First-principles data

| Compound | Symmetry | System | Functional | Result |
|---|---|---|---|---|
| LaN3Ta | Cm, no. 8 | - | r2SCAN | largest Pockels coefficient 9.96 pm/V; largest n3r 273 pm/V; largest n3r over the permittivity along the field 7.46 pm/V |
| TbO(OH) | P21/m | electrons | r2SCAN+SOC | Seebeck coefficient at 600 K (doping 1e+18 per cm³) -487 μV/K; Seebeck coefficient at 600 K (doping 1e+19 per cm³) -292 μV/K; Seebeck coefficient at 600 K (doping 1e+20 per cm³) -121 μV/K; Seebeck coefficient at 600 K (doping 1e+21 per cm³) -67 μV/K |
| LaSeF (lanthanum fluoride selenide) | P-6m2, no. 187 | T = 600 K | r2SCAN | frequency below which heat is carried in 100 nm grains (50%) 82 cm-1; frequency below which heat is carried in 100 nm grains (90%) 131 cm-1 |
| Cl2Mn3O8Sr4 | I4/mmm, no. 139 | - | r2SCAN+U and HSE06 | strongest infrared line 523 cm-1; strongest infrared line's intensity 4212 km/mol; total infrared intensity 16960 km/mol; highest polar longitudinal frequency 707 cm-1 |